W2Mo3S10 (Cm), sheet, 2 layers / HSE06+D3(BJ) / CBM depth below vacuum 4.1 eV
Ca3Al2O6 (I4/mmm), (101) surface, 10.8 Å film / LDA / CBM depth below vacuum 2.5 eV
Si2Se, neutral V(Si) defect (next to 4 Si) in a sheet, 24-atom supercell / PBEsol (remark: doubtful) / CBM depth below vacuum 4.7 eV
CoPTe (Pca21, orthorhombic), (010) facet, 5.8 Å thick film / PBEsol / CBM depth below vacuum 4.4 eV
ZrSn2S2Se4 (Cm, monoclinic), nanosheet, 2 ML / rVV10 (remark: doubtful) / CBM depth below vacuum 6.0 eV
InGaAsSb (P2221), (110) surface, 8.6 Å film / PBEsol+D3(BJ) / CBM depth below vacuum 3.7 eV
ordered PtS1.5Se0.5 (C2/m, monoclinic), nanosheet, layer number N = 1 / HSEsol / CBM depth below vacuum 4.3 eV
Cd3Se2Te (Cc, monoclinic), (010) facet, 11.4 Å thick film / HSE06 / CBM depth below vacuum 4.1 eV
ordered Hf0.5Ti0.5Se2 (Imma, orthorhombic), (110) facet, 5.2 Å thick film / PBEsol / CBM depth below vacuum 4.9 eV
LaTlSSe (R3m, rhombohedral), (11-20) facet, 8.6 Å thick film / rMS-RPBEl / CBM depth below vacuum 2.1 eV
VOF3 (P21/c, monoclinic), nanosheet, 2 ML / LDA / CBM depth below vacuum 6.7 eV
Ag2HgGeSe3Te (Cm, monoclinic), (010) facet, 8.4 Å thick film / HSE06 / CBM depth below vacuum 4.3 eV